optB86b-vdW on r²SCAN geometries predicts that Rh dissolved in HfB2 (space group P6/mmm) (rich limits from the elemental reference phases or the onset of spontaneous vacancy formation, neglecting secondary compound phases) (remark: the same calculation in r2SCAN missed its lab check; may not be converged with the cell's size; this route is in doubt) has an activation energy for Hf-vacancy-mediated diffusion at equilibrium under Hf-rich conditions, referenced to the most stable site of 11.08 eV and an equilibrium Ea for Hf-vacancy-assisted diffusion from the ground-state site, B-rich of 6.10 eV.